* I adatom on clean Cu(111), 1.14/nm² coverage: rev-vdW-DF2 (remark: the same calculation in r2SCAN+rVV10 missed its lab check) adsorption energy (negative if bound) -2.85 eV, adsorption energy (against half a free I2 molecule) -1.73 eV
* the aqueous conversion of [BiCl(OH)(H2O)4]⁺ (pentagonal pyramidal, singlet) to [BiCl(OH)(H2O)2]⁺ (seesaw, singlet), balanced by liquid water: ωB97M-V/SMD//B3LYP-D4 with no outer waters (remark: not checked against measurements) standard Gibbs energy change at 25 °C -5.7 kJ/mol
* gas-phase dissociation TaMeCl3 → TaMeCl2 + Cl: CCSD(T)//ωB97X-D3(BJ) (remark: not checked against measurements; a ground state's spin is unsure) bond dissociation energy at 0 K 4.58 eV
* gas-phase dissociative ionization e⁻ + ZrF(NMe2)2 → ZrF(NMe2) + NMe2⁺ + 2 e⁻: r2SCAN-D4//ωB97X-D3(BJ) (remark: not checked against measurements; a ground state's spin is unsure; the ion is taken intact, though it has a lower isomer) thermochemical threshold energy at 0 K 12.47 eV